Computed values

At the r²SCAN level, ordered GaAs0.875P0.125 [F-43m, No. 216] shows a bulk modulus B_0 of 74 GPa. According to r²SCAN, TcCuO4 [I-4, No. 82] has a bulk modulus B_0 of 3 GPa. At the r²SCAN level, α-Sn2Pd shows a bulk modulus B_0 of 93 GPa. According to r²SCAN, LaZnSi [P-6m2] has a bulk modulus B_0 of 81 GPa. At the r²SCAN level, GdAl35N36 [P3m1] shows a bulk modulus B_0 of 205 GPa. According to r²SCAN, CsPt8Si8 [C2/m] has a bulk modulus B_0 of 130 GPa. At the r²SCAN+rVV10 level, CaFe4As2O24S4 [P1, No. 1] shows a bulk modulus B_0 of 59 GPa. According to r²SCAN, NaTa2N3 [P63/mmc] has a bulk modulus B_0 of 189 GPa. At the r²SCAN+rVV10 level, BeBaSi [P6_3/mmc, No. 194] shows a bulk modulus B_0 of 51 GPa. According to r²SCAN, Au5Cu3Pt6PdRu6 [Cm, No. 8] has a bulk modulus B_0 of 222 GPa. At the r²SCAN level, ordered Hg0.25Cd0.75O [I-42m, No. 121] shows a bulk modulus B_0 of 104 GPa. According to r²SCAN+U, Ba2FeTaO6 [Fm-3m] has a bulk modulus B_0 of 168 GPa. According to r²SCAN+U, MnTiO4 [Cmmm] has a bulk modulus B_0 of 240 GPa. According to r²SCAN+rVV10, CaBi4O9 [P-3] has a bulk modulus B_0 of 57 GPa. At the r²SCAN+rVV10 level, Sc3Sb2Se [Immm] shows a bulk modulus B_0 of 77 GPa. According to r²SCAN, Ca4SiS2 [Cmcm, No. 63] has a bulk modulus B_0 of 46 GPa. According to r²SCAN+rVV10, Bi2SnIn4Te [I-42m, No. 121] has a bulk modulus B_0 of 38 GPa. At the r²SCAN+rVV10 level, Ga2SrS4 [Fddd, No. 70] shows a bulk modulus B_0 of 46 GPa. At the r²SCAN level, Hg2CdZnS4 [Pmm2] shows a bulk modulus B_0 of 63 GPa. According to r²SCAN+rVV10, ZnCs4Te5 [C2/c, No. 15] has a bulk modulus B_0 of 19 GPa. At the r²SCAN+rVV10 level, InBi3S6 [P2_1/m, No. 11] shows a bulk modulus B_0 of 47 GPa. According to r²SCAN, Ni2PaLaSi2 [P-3m1, No. 164] has a bulk modulus B_0 of 118 GPa. According to PBEsol, Ir16Si9 [Fm-3m, No. 225] has a bulk modulus B_0 of 276 GPa. According to r²SCAN, Au12Cu2K3 [Cmmm, No. 65] has a bulk modulus B_0 of 77 GPa.